Simulation summary

DFT-r2SCAN gives a copper-for-indium substitution in bixbyite In2O3 (In sublattice position coordinated by 6 O atoms, mean separation 2.19 Å, total spin magnetization 2 μB (charge state 0), 1 μB (charge state -1), metastable state of the 0 defect) (remark: such barriers missed their lab check, and real ones can be far lower) a ΔEb for electron capture, q = 0 (classical, from potential energy curves along the configuration coordinate) of 0.08 eV and a Marcus-theory energy barrier to electron capture, initial charge 0 of 0.07 eV.

DFT-r2SCAN predicts that W on Hf's site in HfZrO4 in Pc (net spin 1 μB at charge -5 and 0 μB at charge -6) (remark: one charge is never the lowest (negative U); the same atoms are lower as another defect; an unsure charge correction; one charge would lose its carrier to a band; the carrier changes its orbital on the way; such barriers missed their lab check, and real ones can be far lower) has a ΔEb for electron capture, q = -5 (classical, from potential energy curves along the configuration coordinate) of 0.44 eV.